crystal; system; theory; remark; result
thermal ALD of TiSi2 on Si/Ti-terminated C54-TiSi2(131) (axes a < b < c) from Ti(N(CH3)2)3Cp, then SiH2I2; doses: 10 Pa for 2 s then 100 Pa for 10 s, with 5 s purges; a mean-field microkinetic model on optB88-vdW//rev-vdW-DF2 (worse than guessing on published processes); "this model missed its lab check; the precursor already loosens a ligand as it lands; the model has no sink for the precursor's carbon, so any that stays limits growth; saturation is unsure, as dense layers rebuild the surface; no growth of TiSi2, with solid SiC favoured; that may be false, as this functional puts deposition too far uphill"; "net growth per cycle (GPC) of Si at 400 °C 0.00 atoms/nm²; net growth per cycle (GPC) of Ti at 400 °C 0.00 atoms/nm²"
thermal ALD of Ti5Si3 on Si/Ti-terminated Ti5Si3(0001) from TiCl4, then SiCl4, then H2; doses: 10 Pa for 2 s then 100 Pa for 10 s then 100 Pa for 10 s, with 5 s purges; a mean-field microkinetic model on optB88-vdW//rev-vdW-DF2 (worse than guessing on published processes); "this model missed its lab check; some by-products' volatility is assumed; etching; that may be false, as this functional puts deposition too far uphill"; "net growth per cycle (GPC) of Si at 200 °C -0.11 atoms/nm²; net growth per cycle (GPC) of Ti at 200 °C -0.18 atoms/nm²"